TiS$_{2}$ (space group C2/m), two-dimensional crystal, N = 4 layers by r2SCAN+D3(BJ) → average distance from each atom to its closest neighbor 2.416 Å, thickness between the outermost atoms 20.33 Å, mean layer spacing 5.840 Å
CsRbAuCl(11-20) surface (space group R3m), t$_{film}$ = 12.0 Å by HSE06 → average distance from each atom to its closest neighbor 3.360 Å, height difference between the highest and lowest nuclei in the film 10.14 Å, shortest interatomic distance 3.235 Å
BaIrNiCu(11-20) surface (space group R3m), t$_{film}$ = 8.4 Å by PBEsol → average distance from each atom to its closest neighbor 2.525 Å, height difference between the highest and lowest nuclei in the film 6.544 Å, shortest interatomic distance 2.356 Å
MoIr(101) surface (space group P4/mmm), t$_{film}$ = 8.9 Å by r²SCAN → average distance from each atom to its closest neighbor 2.627 Å, height difference between the highest and lowest nuclei in the film 6.602 Å, shortest interatomic distance 2.621 Å